MgLiVO4 in Cmcm, at 10 GPa; hybrid DFT (HSE06); first-shell V bond distance (max.) 1.721 Å; relative volume variation -7.776 %
V2Rh3 in Immm; DFT (r2SCAN); first-shell V bond distance (max.) 2.943 Å
Ba2V3O9 in No. 4, +1.5% uniaxial deformation along [001]; DFT (r2SCAN); first-shell V bond distance (max.) 1.827 Å
Cs2VI3F in No. 71; hybrid DFT (HSE06); first-shell V bond distance (max.) 2.153 Å